DFT results

According to DFT-PBEsol, a two-dimensional crystal of nickelous bromide (uniaxial strain of -2% in the sheet plane, transverse to the shortest primitive vector) has a largest on-site spin moment of 1.331 Bohr magnetons, a strain energy of 2.495 meV/atom and a σ_2D (uniaxial, tensile positive) of -1.005 N/m. At the DFT-PBE level, ErNaS2 (R-3m) shows a largest on-site spin moment of 2.717 Bohr magnetons. At the DFT-PBE level, AgCrTe2 (R3m) shows a largest on-site spin moment of 3.040 Bohr magnetons. According to DFT-HSE06, O3PbRu (Pm-3m) (constrained to the BaRuO3 lattice) has a largest on-site spin moment of 1.106 Bohr magnetons. According to WC, CoTe2Zn (P-4m2) has a largest on-site spin moment of 1.756 Bohr magnetons. According to WC, Cs2FeGaS4 (C2) (+1.5% biaxial strain in the (001) plane) has a largest on-site spin moment of 3.521 Bohr magnetons. At the DFT-PBE level, Ga8Ge8Mn7Zr6 (I4/mmm) shows a largest on-site spin moment of 3.060 Bohr magnetons. At the PBE+U level, Au4EuNi2 (C2/c) shows a largest on-site spin moment of 6.690 Bohr magnetons.